InPS<sub>2</sub> (R-3m, rhombohedral) was studied in r²SCAN, where its calculated VBM–CBM gap equals 0.00 eV.
Sb<sub>4</sub>MnSe<sub>8</sub> (R-3m, rhombohedral) was studied in rev-vdW-DF2 (remark: doubtful: it includes the strain energy of another functional's geometry), where its formation energy per atom equals -0.21 eV per atom.